Computed values

According to PBE0-D3(BJ)/SMD//B3LYP-D4, aqueous-phase rupture of the Si–O linkage by H2O in titanium silicate modeled as the cluster Si(OH)$_{3}$-OTi(OH)$_{3}$ (3 further explicit waters, in pure water, associative path) (remark: this method missed its lab check; includes the metal's uptake of water; the metal may hold too few waters; forms with a further bridge, which can be much lower, were left out) has a Gibbs free energy of association of the separated reactants into the reactant complex at 25 °C of -4.5 kJ/mol, a Gibbs free energy of the intermediate (adduct) relative to the separated reactants at 25 °C of 59.2 kJ/mol and a G$_{rel}$ of the product complex (25 °C, reference: infinitely separated reactants) of 15.9 kJ/mol.
At the PBE0-D3(BJ)/SMD//B3LYP-D4 level, the aqueous cleavage of the Ge-Si bond of GeH-Si at a corner of a ten-atom cage cut from silicon and capped with H, as on a (111) face, with Si elsewhere (a cluster model of SiGe) by water (3 further explicit waters, in pure water, direct path with no adduct) (remark: this method missed its lab check) shows a Gibbs free energy of association of the separated reactants into the reactant complex at 25 °C of 18.7 kJ/mol, a Gibbs energy at 25 °C of transition state 1 (Ge–O formation with Ge–Si scission) with respect to the infinitely separated reactants of 190.4 kJ/mol, an intermediate free energy referenced to the free reactants (bond broken, entering group bonded to the centre, 25 °C) of 175.2 kJ/mol and a G$_{rel}$ of the product complex (25 °C, reference: infinitely separated reactants) of 62.9 kJ/mol.
According to r2SCAN-D4/SMD//B3LYP-D4, the aqueous-phase hydrolysis of the Si-C linkage by H$_{3}$O⁺ in the SiF$_{3}$-CH$_{3}$ cluster representing a low-κ organosilicate dielectric (no further explicit waters, etchant at 1 mol/L, direct path with no adduct) (remark: this method missed its lab check; with so few waters the separated reactants lie too high, so the etchant seems too reactive) has a Gibbs free energy of association of the separated reactants into the reactant complex at 25 °C of 25.4 kJ/mol, a Gibbs energy of the transition state relative to the separated reactants (Si-O forms, Si-C breaks and H transfer, 25 °C) of 175.7 kJ/mol and a G$_{rel}$ of the product complex (25 °C, reference: infinitely separated reactants) of 39.2 kJ/mol.
According to LC-ωPBE-D3(BJ)/SMD//B3LYP-D4, the splitting of the Ge–H bond in GeH(GeH$_{3}$)$_{2}$–H (a cluster mimicking Ge) on reaction with HF under aqueous conditions (1 further explicit water, etchant at 1 mol/L, direct path with no adduct) (remark: this method missed its lab check) has a Gibbs free energy of association of the separated reactants into the reactant complex at 25 °C of 25.6 kJ/mol, a ΔG$_{TS}$ relative to the free reactants at 25 °C (Ge–F formed, Ge–H broken, H transferred) of 167.2 kJ/mol and a G$_{rel}$ of the product complex (25 °C, reference: infinitely separated reactants) of 15.6 kJ/mol.
According to ωB97M-V/C-PCM//B3LYP-D4, the aqueous-phase hydrolysis of the Si-C linkage by H$_{3}$O⁺ in the Si(OH)$_{3}$-CH$_{3}$ cluster representing a low-κ organosilicate dielectric (3 further explicit waters, etchant at 1 mol/L, dissociative path) (remark: this method missed its lab check; probably too high, as the hydronium must stay beside the bond) has a Gibbs free energy of association of the separated reactants into the reactant complex at 25 °C of 20.9 kJ/mol, a Gibbs energy of the first transition state relative to the separated reactants (Si-C breaks and H transfer, 25 °C) of 173.4 kJ/mol, a Gibbs free energy of the intermediate (bond cleaved, nothing in its place) relative to the separated reactants at 25 °C of 125.0 kJ/mol and a G$_{rel}$ of the product complex (25 °C, reference: infinitely separated reactants) of -42.7 kJ/mol.
According to PBE0-D3(BJ)/SMD//B3LYP-D4, the aqueous cleavage of the Hf-O bond of HfF3-OSi(OH)3 (a cluster model of a silicate of Hf) by acid hydrolysis with H3O⁺ (3 further explicit waters, etchant at 1 mol/L, hydrolysis) (remark: this method missed its lab check; includes the metal's uptake of water; the metal may hold too few waters; forms with a further bridge, which can be much lower, were left out) has a Gibbs free energy of association of the separated reactants into the reactant complex at 25 °C of -44.3 kJ/mol, an activation free energy ΔG‡ for breaking the Hf-O bond at 25 °C (referenced to infinitely separated reactants) of -8.1 kJ/mol and a G$_{rel}$ of the product complex (25 °C, reference: infinitely separated reactants) of -48.0 kJ/mol.
According to ωB97M-V/C-PCM//B3LYP-D4, the aqueous cleavage of the Si-H bond of Si(AsH2)(SiH3)(OH)-H (a cluster model of silicon with arsenic) by F⁻ (3 further explicit waters, etchant at 1 mol/L, associative path) (remark: this method missed its lab check) has a Gibbs free energy of association of the separated reactants into the reactant complex at 25 °C of 23.1 kJ/mol, a G(TS1) − G(separated reactants) for Si–F formation at 25 °C of 32.6 kJ/mol, a ΔG of the first intermediate (adduct) vs. separated reactants at 25 °C of 16.4 kJ/mol, a ΔG‡(TS2) with respect to the separated reactants for Si–H bond scission at 25 °C of 79.7 kJ/mol, a G(INT2) − G(separated reactants) at 25 °C (bond broken, new group on the center) of 67.3 kJ/mol and a G$_{rel}$ of the product complex (25 °C, reference: infinitely separated reactants) of -53.7 kJ/mol.
At the LC-ωPBE-D3(BJ)/SMD//B3LYP-D4 level, H$_{3}$PO$_{4}$-mediated Ge–O bond scission in the GeO$_{2}$ model cluster Ge(OH)F$_{2}$-OGe(OH)$_{3}$ in water (3 further explicit waters, etchant at 1 mol/L, associative path) (remark: this method missed its lab check) shows a Gibbs free energy of association of the separated reactants into the reactant complex at 25 °C of 6.7 kJ/mol, a G(TS1) − G(separated reactants) for Ge–O formation at 25 °C of 13.5 kJ/mol, a ΔG of the first intermediate (adduct) vs. separated reactants at 25 °C of -11.0 kJ/mol, a G$_{rel}$(TS2) at 25 °C (Ge–O bond making, isolated reactants = 0) of 7.3 kJ/mol, a Gibbs energy ΔG of the 2nd intermediate (addition complex) relative to the infinitely separated reactants at 25 °C of -7.5 kJ/mol and a TS3 free energy referenced to the free reactants (H transfer, 25 °C) of 4.3 kJ/mol.